Simulation summary

crystal & symmetry & system & theory & remark & result \\
\hline
PtSeO4 & Cmcm & - & optPBE-vdW & - & formation energy from the elements -0.66 eV/atom \\
SrGe2Br6 & C2/m, no. 12 & - & rev-vdW-DF2 & - & absorption edge at α = 10 μm⁻¹ 3.308 eV; R at 589 nm 19.38 %; index of refraction at 589 nm 2.573; absorption index k at 589 nm 0.000; index of refraction at 193 nm 1.128; absorption index k at 193 nm 1.020 \\
Nb9AsO25 & P4/n, no. 85 & +3% strain along the [110] axis, no transverse cell relaxation & r2SCAN+rVV10 & - & calculated smallest direct gap 2.699 eV \\
CuMg3O4 & R-3m, no. 166 & - & DFT (PBEsol) & - & formation energy from the elements -2.15 eV/atom \\
CsGeH & P21/m, no. 11 & - & DFT (PBEsol) & - & incompressibility 13 GPa \\
Co4NiCu & P-6, no. 174 & - & DFT (PBEsol) & - & average volume per atom 10.5 Å^3/atom \\
C3Te8 & P-1, no. 2 & at p = 1 GPa & r2SCAN+D3(BJ) & - & calculated bandgap 0.30 eV \\
YGaS3 & Pnma, no. 62 & - & DFT (r2SCAN) & doubtful & conduction-band effective mass 1.09 m_0 \\
Rh2Ni7 & Fmmm & - & hybrid DFT (HSE06) & doubtful: the cell isn't fully relaxed & density of electronic states g(E) within roughly 0.2 eV on either side of the Fermi level 0.303 states/eV per atom; near-E_F spin polarization -30.04 %; maximum site-projected spin moment 1.126 μ_B \\
TaSn2S6 & C2/m & - & r2SCAN+D3(BJ) & - & average Ta-site bond length (6 nearest neighbors) 2.477 Å \\
LiRuC2O6 & R-3, no. 148 & - & DFT (PBEsol) & - & single-crystal elastic constant C13 41.09 GPa; single-crystal elastic constant C33 99.66 GPa; single-crystal elastic constant C44 31.66 GPa; maximum site-projected spin moment 0.669 μ_B; Poisson's ratio (Voigt–Reuss–Hill average) 0.265; longitudinal wave velocity of the polycrystalline aggregate 5.907 km s⁻¹ \\
CaCoRuGe2 & I-4m2, no. 119 & under uniaxial strain of +1.6% in the [001] direction & DFT (PBEsol) & - & calculated bandgap 0.00 eV \\
BaMnSb & P4/nmm, no. 129 & - & SevenNet-0 (machine-learned potential) & not the ground state & average volume per atom 30.5 Å^3/atom \\
AuHg4 & I4/mmm, no. 139 & - & HSE12s & - & calculated bandgap 0.00 eV \\
K2CdSiSe4 & I-42m, no. 121 & - & DFT (PBEsol) & - & average volume per atom 31.6 Å^3/atom \\
Ca2TeF2 & P-3m1, no. 164 & -0.5% biaxial strain parallel to (11-20) & DFT (PBEsol) & - & conduction-band effective mass 0.54 m_0 \\
AgAuCu3In & P3m1, no. 156 & - & OFR2 & - & density of electronic states g(E) within roughly 0.4 eV on either side of the Fermi level 0.299 states/eV per atom \\
Ni5Cu4Ge2Sb & P3m1, no. 156 & - & vdW-DF & doubtful: the cells may differ in a second way, such as a distortion that only some of them made, so their differences needn't come from the stated change & density of electronic states g(E) within roughly 0.4 eV on either side of the Fermi level 0.494 states/eV per atom \\
NbSe2 & P63/mmc, no. 194 & -3% (0001) biaxial strain, out-of-plane dimension fixed & GFN1-xTB (tight binding) & - & density of electronic states g(E) within roughly 0.4 eV on either side of the Fermi level 0.944 states/eV per atom; strain energy 14.08 meV per atom; average of the two in-plane principal stresses (tension taken as positive) -4.805 GPa \\
SbPbF7 & P-1, no. 2 & - & optB88-vdW & - & calculated bandgap 3.91 eV \\
TiMo4Al & C2/m, no. 12 & under uniaxial strain of -0.75% in the [001] direction & EAM (force field) & - & strain energy 0.623 meV per atom; uniaxial normal stress (compression negative) -1.648 GPa \\
Hg2ZnTe3 & Immm, no. 71 & - & DFT (LDA) & - & density of electronic states g(E) within roughly 0.2 eV on either side of the Fermi level 0.543 states/eV per atom \\
Pd8Al & I4/mmm, no. 139 & - & DFT (PBEsol) & - & lowest zone-centre optic mode frequency (negative when imaginary) 112.1 cm⁻¹ \\
InSnBi & Pnma, no. 62 & - & DFT (r2SCAN) & - & average volume per atom 29.4 Å^3/atom \\